Within r2SCAN meta-GGA, an O vacancy with added 2 H near the interface of SiO2 on the polar faces of 4H-SiC (2.6 Å into the amorphous SiO2 from interface 1, the Si face, (0001), of 4H-SiC against SiO2) (remark: one site in one model; this method missed its lab check) is found to have a silicon-hydrogen bond length, charge state 0 of 1.449 Å, a harmonic Si-H stretch wavenumber, charge state 0 of 2431 cm^-1, an anharmonic ν(Si-H), q = 0 of 2377 cm^-1, a harmonic Si–deuterium stretch wavenumber, q = 0 of 1749 cm^-1 and a Si-D stretch frequency including anharmonicity, defect charge 0 of 1721 cm^-1.